First-principles data

Q: What does GGA-PBEsol give for tetragonal gallium monoxide (P41212)?
A: The mean atomic volume is 16.1 Å^3/atom.

Task: estimate the HSE result for neutral antisite ruthenium on the titanium sublattice in tetragonal Ti2RuB2 (P4/mbm) (simulation box of 30 atoms).
Answer: DOS within ~0.4 eV of EF 0.251 states/eV per atom

Q: What does HSE give for tetragonal LaPb (I41/amd)?
A: The DOS within ~0.2 eV of EF is 0.537 states/eV per atom and the Fermi velocity averaged over the Fermi surface is 5.461 10⁵ m/s.

Q: What does r²SCAN give for monoclinic K2PuCl6 (110) (C2/m) (11.7 Å thin film) (remark: doubtful: the cells may differ in a second way, such as a distortion that only some of them made, so their differences needn't come from the stated change)?
A: The IP is 6.33 eV.